p(2×2)-reconstructed clean Si(100) with buckled dimers, one impact of a neutral 25 eV Kr atom, incidence: normal, aim offset: 0.1 Å from the highest Si, impact parameters: 0.10 Å (Si, top) and 1.82 Å (Si, 1.4 Å below top), slab: 0 K, frame: max. force on projectile by RPBE on r2SCAN geometries (remark: not checked against measurements; one trajectory, not a mean) -> system potential energy measured from that of the unperturbed target and the free projectile 6.43 eV
pristine Si0.5Ge0.5(100) in the p(2×2) asymmetric-dimer configuration, one impact of a neutral 35 eV Ar atom, normal incidence, aimed at a point 0.1 Å from the middle of the widest gap between the top atoms, trajectory passing 0.51 Å from a Ge atom 2.9 Å below the top and 1.52 Å from a Ge atom 4.3 Å below the top, slab at 0 K, at peak force on the projectile by r2SCAN+rVV10 on r2SCAN geometries (remark: not checked against measurements; one trajectory, not a mean) -> system potential energy measured from that of the unperturbed target and the free projectile 20.84 eV
fluorinated m-HfO2(-111) slab with F coverage of 18.3 nm⁻², one impact of a neutral 25 eV Xe atom, normal incidence, aim point 0.1 Å from the highest-lying Hf, line–atom distances 0.54 Å (F, 1.8 Å above top) and 0.10 Å (Hf, at top), 0 K slab, at the peak of the force on the projectile by RPBE on r2SCAN geometries (remark: not checked against measurements; one trajectory, not a mean) -> system potential energy measured from that of the unperturbed target and the free projectile 14.04 eV
CH3-functionalized amorphous SiO2 (4.1 Si-CH3 per nm²), one impact of a neutral 15 eV Ar atom, incident along the normal, aimed at a point 0.1 Å from the highest Si atom, on a line that passes 1.28 Å from H 1.7 Å above the top and 1.40 Å from C 0.8 Å above the top, slab at 0 K, at the moment of the greatest force on the projectile by r2SCAN meta-GGA (remark: not checked against measurements; one trajectory, not a mean; a learned potential made the glass) -> system potential energy measured from that of the unperturbed target and the free projectile 8.31 eV